Computed values

cubic BBa₂ClN₂ (I4₁32)
functional: r2SCAN meta-GGA
Pugh's ductility index (B/G): 3.35
longitudinal speed of sound: 4.03 km s⁻¹
transverse elastic wave velocity v_t: 1.86 km s⁻¹
average sound velocity: 2.10 km s⁻¹
Θ_D: 222 K
minimum lattice thermal conductivity κ_min: 0.54 W/mK

RuSe (P4/nmm)
functional: r2SCAN+rVV10
average interband ε₂ between 800 and 2500 nm: 7.4

hexagonal BiC₂SZr₄ (P6̄m2)
functional: r2SCAN meta-GGA
resistivity × MFP, worst axis: 49.6 ×10⁻¹⁶ Ω m²

orthorhombic O₃RaU (Imma)
functional: r2SCAN+U
U–O nearest-neighbor distance: 2.26 Å
Ra–O nearest-neighbor distance: 2.84 Å

tetragonal Rh₂VZn (P4/mmm)
functional: r2SCAN meta-GGA
atomic volume: 13.5 A^3/atom

Na5AlO4 (Pbca)
functional: r2SCAN meta-GGA
ΔH_f: -1.99 eV per atom

cubic Ca₂InMg (Fm3̄m)
functional: r2SCAN meta-GGA
small-sphere absorption in water over the 400–700 nm range: 21 μm²/μm³
small-sphere absorption in water over the 700–1350 nm range: 8.6 μm²/μm³

8-manganese tetraphosphide
functional: HSE06 hybrid DFT
computed lowest direct bandgap: 1.65 eV
computed electronic band gap E_g with SOC included: 1.65 eV
measured: band gap 0.28 eV (monoclinic 8-layer (8L), single crystal, thermal gap, twice the resistivity activation energy, resistivity vs temperature)

Cs2K2HgBi2 (R-3m)
functional: r2SCAN+rVV10
average electron effective mass: 0.24 m₀

orthorhombic HfRhRuZn (Pmmm)
functional: r2SCAN meta-GGA
electron occupation of the 5d subshell per hafnium atom: 3.0
Hf 5d-band center vs. E_F (occupied states): -2.95 eV
electron occupation of the 4d subshell per ruthenium atom: 7.6
Ru 4d-band center vs. E_F (occupied states): -1.98 eV
electron occupation of the 4d subshell per rhodium atom: 8.5
Rh 4d-band center vs. E_F (occupied states): -2.49 eV

monoclinic La₂OSe₂ (P2₁/c)
functional: r2SCAN meta-GGA
average electron effective mass: 2.50 m₀

cubic Co₃HTi (Pm3̄m)
functional: r2SCAN meta-GGA
avg. Bader vol. (Ti): 8.9 Å³
avg. Bader vol. (Co): 11.9 Å³
avg. Bader vol. (H): 2.7 Å³